DFT results

According to PBEsol, a CaNi<sub>2</sub>O<sub>5</sub>(100) slab (Pmmn) (5.4 Å film) has a surface energy of 0.59 J/m². According to PBEsol, a Mg<sub>7</sub>In<sub>2</sub>(0001) slab (P-31m) (7.8 Å film) has a surface energy of 0.63 J/m². According to r²SCAN, a SrAuBi(11-20) slab (P6<sub>3</sub>mc) (7.2 Å film) (remark: doubtful: it includes the strain energy of another functional's geometry) has a surface energy of 0.65 J/m². According to EAM (force field), a WCo<sub>3</sub>Al<sub>2</sub>(110) slab (P4/mmm) (5.8 Å film) has a surface energy of 1.76 J/m².